Calculated properties

With r²SCAN+SOC, we obtain for MoN2 (P-6m2) a theoretical E_gap of 0.98 eV. Calculations on the (11-20) HgAlSCl surface (P3m1, No. 156) (9.1 Å film) with HISS+SOC yield a theoretical E_gap of 2.60 eV. Calculations on the (110) Cs5HF4 surface (I4/m, No. 87) (20.1 Å film) with HSE06 hybrid DFT yield a theoretical E_gap of 3.12 eV. Calculations on the (010) Li3AlGa2O6 surface (Cm, No. 8) (13.8 Å film) with HSE12 yield a theoretical E_gap of 3.78 eV.